Computed values

BeZnSe2 in R3m, No. 160, (0001) in-plane biaxial strain of +1% by WC → calculated E_gap 2.19 eV
lanthanum hexaboride (LaB6) in Pm-3m, No. 221, +3% strain applied along the [001] axis by r2SCAN → calculated E_gap 0.00 eV
Sr2CaN2 in I4/mmm, No. 139 by PW91 → calculated E_gap 0.00 eV
NaLi2Sb in Fm-3m by r2SCAN0 → calculated E_gap 2.27 eV